Crystal; Symmetry; Theory; Result
ZnSnF4 (zinc tin fluoride); P1, No. 1; DFT (r2SCAN); "avg. Bader vol. (Zn) 8.8 Å³; avg. Bader vol. (Sn) 22.5 Å³; avg. Bader vol. (F) 14.0 Å³"
CeNiV2O8 (cerium nickel vanadium oxide); P-3m1, No. 164; r²SCAN+U; "avg. Bader vol. (Ce) 16.8 Å³; avg. Bader vol. (Ni) 9.0 Å³; avg. Bader vol. (V) 7.8 Å³; avg. Bader vol. (O) 15.7 Å³"